(100) Ti2Al5 surface [C2/m], 17.0 Å film | r2SCAN-L | WF 3.68 eV
Ag4Sn [I4/m], (101) surface, 7.1 Å film | PBEsol | surface energy γ 1.01 J/m^2
Cd2SSe [R3m] | HSE06 | cell parameter a 4.251 Å | lattice parameter c 83.42 Å
(101) ZrNb4Mn5 surface [P4/mmm], 6.0 Å film | HSE06 | net spin moment 0.77 μB per atom
Mg2RhGa [P63/mmc], neutral Rh-on-Mg antisite defect (Rh_Mg), 32-atom cell | r2SCAN+SOC | N(E) within ~0.4 eV of EF 0.439 states/eV per atom
TaSe2H [Cm] | evGW0@PBEsol | theoretical bandgap 2.50 eV
ScPd7Ga2 [I4/mmm] | MGGAC | N(E) within ~0.4 eV of EF 0.210 states/eV per atom
Ca4Mg [I4/m], (001) surface, 10.0 Å film | r2SCAN+rVV10 | WF 2.84 eV